| crystal | case | theory | remark | result |
|---|---|---|---|---|
| gas-phase protolysis MoH2Cp2 + CH3CH(CH3)OH → MoH(CH3CH(CH3)O)Cp2 + H2 | - | PBE0-D3(BJ)//ωB97X-D3(BJ) | the same calculation in ωB97M-V missed its lab check on transition metals' reaction enthalpies | enthalpy of reaction at 298 K 35.9 kJ/mol |
| gas-phase proton-transfer reaction Ni(CH2CHCH2)2 + CH3CH2OH → Ni(CH2CHCH2)(CH3CH2O) + CH3CHCH2 | - | PBE0-D3(BJ)//ωB97X-D3(BJ) | the same calculation in ωB97M-V missed its lab check on transition metals' reaction enthalpies | enthalpy of reaction at 298 K 64.3 kJ/mol |
| ligand redistribution Ta(CH3)F4(g) + Al(CH3)3(g) → Ta(CH3)2F3(g) + Al(CH3)2F(g) | - | PBE0-D3(BJ)//ωB97X-D3(BJ) | not checked against measurements | enthalpy of reaction at 298 K -19.9 kJ/mol |
| F + B(CH3)3 → HF + B(CH2)(CH3)2 (abstraction, gas phase) | - | ωB97M-V//ωB97X-D3(BJ) | - | enthalpy of reaction at 298 K -159.9 kJ/mol; Gibbs free energy change for the reaction at 100 °C and 1 bar -168.9 kJ/mol; Gibbs free energy change for the reaction at 200 °C and 1 bar -172.0 kJ/mol; Gibbs free energy change for the reaction at 300 °C and 1 bar -175.1 kJ/mol; Gibbs free energy change for the reaction at 400 °C and 1 bar -178.4 kJ/mol |
| the gas-phase ligand exchange Cu(dmap)2 + SiH2I2 → Cu(dmap)I + SiH2IOCH(CH2N(CH3)2)(CH3) | dmap: 1-dimethylamino-2-propoxide | ωB97M-V//ωB97X-D3(BJ) | not checked against measurements | enthalpy of reaction at 298 K -71.6 kJ/mol; Gibbs free energy change for the reaction at 100 °C and 1 bar -80.3 kJ/mol; Gibbs free energy change for the reaction at 200 °C and 1 bar -82.5 kJ/mol; Gibbs free energy change for the reaction at 300 °C and 1 bar -84.6 kJ/mol; Gibbs free energy change for the reaction at 400 °C and 1 bar -86.7 kJ/mol |
| the gas-phase protolysis Ir(OH)3F3 + H2O → Ir(OH)4F2 + HF | - | CCSD(T)//ωB97X-D3(BJ) | the same calculation in ωB97M-V missed its lab check on transition metals' reaction enthalpies; strong spin-orbit coupling is left out | enthalpy of reaction at 298 K -5.7 kJ/mol |
| ligand redistribution RhHCl2(g) + AlH3(g) → RhH2Cl(g) + AlH2Cl(g) | - | CCSD(T)//ωB97X-D3(BJ) | not checked against measurements; a large T1 diagnostic | enthalpy of reaction at 298 K -142.7 kJ/mol |
| gas-phase protolysis Ti(N(CH3)2)2Cl2 + HCOOH → Ti(N(CH3)2)(HCOO)Cl2 + HN(CH3)2 | - | ωB97M-V//ωB97X-D3(BJ) | this method missed its lab check on transition metals' reaction enthalpies | enthalpy of reaction at 298 K -38.9 kJ/mol; Gibbs free energy change for the reaction at 100 °C and 1 bar -35.6 kJ/mol; Gibbs free energy change for the reaction at 200 °C and 1 bar -34.9 kJ/mol; Gibbs free energy change for the reaction at 300 °C and 1 bar -34.3 kJ/mol; Gibbs free energy change for the reaction at 400 °C and 1 bar -33.7 kJ/mol |
| ligand redistribution BH(CH3)2(g) + SiH4(g) → BH2CH3(g) + SiH3CH3(g) | - | ωB97M-V//ωB97X-D3(BJ) | not checked against measurements | enthalpy of reaction at 298 K 14.8 kJ/mol; Gibbs free energy change for the reaction at 100 °C and 1 bar 11.2 kJ/mol; Gibbs free energy change for the reaction at 200 °C and 1 bar 9.9 kJ/mol; Gibbs free energy change for the reaction at 300 °C and 1 bar 8.5 kJ/mol; Gibbs free energy change for the reaction at 400 °C and 1 bar 7.0 kJ/mol |
| gas-phase ligand exchange Rh(Me-amd)(CO)2 + Zn(C2H5)2 → Rh(C2H5)(CO)2 + Zn(Me-amd)(C2H5) | Me-amd: N,N'-dimethylacetamidinate | PBE0-D3(BJ)//ωB97X-D3(BJ) | not checked against measurements | enthalpy of reaction at 298 K 19.1 kJ/mol |
| protolysis reaction SnCl4(g) + CH3CH(CH3)OH(g) → Sn(CH3CH(CH3)O)Cl3(g) + HCl(g) | - | PW6B95-D3(BJ)//ωB97X-D3(BJ) | - | enthalpy of reaction at 298 K 46.9 kJ/mol |
| the gas-phase ligand exchange Cu(P(CH3)3)(acac) + SiH3N(CH3)2 → Cu(N(CH3)2)(P(CH3)3) + SiH3OC(CH3)(CHC(CH3)(O)) | acac: acetylacetonate | ωB97M-V//ωB97X-D3(BJ) | not checked against measurements | enthalpy of reaction at 298 K 119.8 kJ/mol; Gibbs free energy change for the reaction at 100 °C and 1 bar 117.9 kJ/mol; Gibbs free energy change for the reaction at 200 °C and 1 bar 117.6 kJ/mol; Gibbs free energy change for the reaction at 300 °C and 1 bar 117.4 kJ/mol; Gibbs free energy change for the reaction at 400 °C and 1 bar 117.2 kJ/mol |